Calculated properties

| compound | case | method | remark | result |
|---|---|---|---|---|
| the gas-phase ion-pair formation e⁻ + GeMe3(tBu) → GeMe2(tBu)⁺ + CH3⁻ + e⁻ | - | B2GP-PLYP-D3(BJ)//ωB97X-D3(BJ) | not checked against measurements | thermochemical threshold energy at 0 K 9.53 eV |
| gaseous IrCp(NCMe) | name: (acetonitrile)(cyclopentadienyl)iridium | B2GP-PLYP-D3(BJ)//ωB97X-D3(BJ) | the singlet is spin-contaminated, so the true gap is probably about twice this | electronic energy of the singlet relative to the triplet 0.20 eV |
| Ir self-adatom on Ir(111) with 25 at.% Ni in the outermost layer | - | RPBE | the same calculation in r2SCAN+rVV10 missed its lab check on metal adatoms; the added element's arrangement is assumed | adsorption energy from the free atom (negative if bound) -5.187 eV |
| the aqueous reaction Si(CH3)3(OSiF3) + HF → Si(OH)(CH3)3 + SiF4 | undissociated molecules at 1 mol/L in pure water, no explicit solvent | PBE0-D3(BJ)/SMD//B3LYP-D4 | checked against only a few measurements; the continuum hydrates HF too weakly | Gibbs energy of reaction at 25 °C 2.4 kJ/mol |
| first transition state encountered when liquid water cleaves the Si-N bond of Si(NH2)3-NHCH3 (a cluster representing SiCN) | 3 further explicit waters, in pure water, associative path; at this point: Si-O forms | B3LYP-D4/C-PCM | - | Si-N distance (bond to the leaving group) 1.874 Å; magnitude of the imaginary frequency 121 cm-1; Si-O distance (forming bond) 2.563 Å; angle between the forming bond and the bond to the leaving group 72 degrees |
| a free-standing (100) film of 4 cation layers cut from non-polar orthorhombic (Pbcn) Hf0.5Zr0.5O2 | indexed on a 4.9 × 5.7 × 5.2 Å cell, Hf and Zr in alternate planes, bare | r2SCAN+rVV10 | not checked against measurements | surface stress along the cell's 5.21 Å edge (positive if tensile) -3.64 N/m; surface stress perpendicular to the cell's 5.21 Å edge (positive if tensile) -0.61 N/m; magnitude of the shear surface stress along the cell's 5.21 Å edge 0.18 N/m |
| gaseous c-C5H10 | name: cyclopentane | PBE0-D3(BJ)//ωB97X-D3(BJ) | - | vertical ionization energy 10.81 eV; adiabatic ionization energy 10.02 eV |
| ZnO, layered hexagonal, buckling suppressed by constraint, cation-site dopants Na (16.7%) and Al (16.7%) | stress-free, one quasi-random Zn32Na8Al8O48 cell | r2SCAN+rVV10 | - | mean Bader charge of Zn 1.30 e; mean Bader charge of Na 0.85 e; mean Bader charge of Al 2.57 e; mean Bader charge of O -1.44 e |
| polar o-ZrO2 with 6.25% of the cations replaced by Al and 1.56% of the O sites left vacant as compensation | (001) film at -2% biaxial strain, one quasi-random Zr30Al2O63 cell, single domain, axis 1 the long one and 3 along the polarization as counted from fluorite | DFT (PBEsol) | not checked against measurements | piezoelectric constant e31 -0.19 C/m²; piezoelectric constant e32 -1.69 C/m²; piezoelectric constant e15 0.01 C/m²; piezoelectric constant e24 1.13 C/m² |
| α-GeSe | antimony on the selenium site (Sb_Se) | r2SCAN+rVV10 with HSE06 band edges | this method missed its lab check | lowest stable charge -1 e |
| wurtzite Al0.67Sc0.33N with Zn on 2.08% of the cation sites and Si on 2.08% of the cation sites | stress-free, one quasi-random Al30Sc16SiZnN48 cell | r2SCAN+rVV10 | - | effective coordination number of Al 4.0; mean bond length of Al 1.905 Å; effective coordination number of Sc 4.0; mean bond length of Sc 2.073 Å; effective coordination number of Zn 3.9; mean bond length of Zn 2.038 Å |
| second transition state in the aqueous cleavage of the Si-O bond of Si(OH)3-OSO2OH (a cluster model of SiO2 in sulfuric acid) by H3PO4 | 3 further explicit waters, etchant at 1 mol/L, associative path; at this point: Si-O breaks and H transfer | B3LYP-D4/C-PCM | - | Si-O distance (bond to the leaving group) 1.922 Å; magnitude of the imaginary frequency 612 cm-1 |